Calculated properties

compound; system; theory; remark; result
gas-phase reaction Pt(Me-amd)2 + H2O → Pt(OH)(Me-amd) + HMe-amd; Me-amd: N,N'-dimethylacetamidinato; transition-state theory on r2SCAN-D4//PBE0-D3(BJ); "not checked against measurements; the saddle lies below the separated products; the barrier from the reactants' complex may be much higher"; log10(k_obs/s⁻¹) under pseudo-first-order conditions, 100 Pa co-reactant, 400 °C -2.1
gas-phase reaction MoCl4(NCMe)2 + H2 → MoHCl3(NCMe)2 + HCl; NCMe: acetonitrile; transition-state theory on ωB97M-V//PBE0-D3(BJ); "not checked against measurements; oxidative addition wasn't searched"; "log10(k_obs/s⁻¹) under pseudo-first-order conditions, 100 Pa co-reactant, 200 °C -10.2; log10(k_obs/s⁻¹) under pseudo-first-order conditions, 100 Pa co-reactant, 300 °C -7.7; log10(k_obs/s⁻¹) under pseudo-first-order conditions, 100 Pa co-reactant, 400 °C -5.9"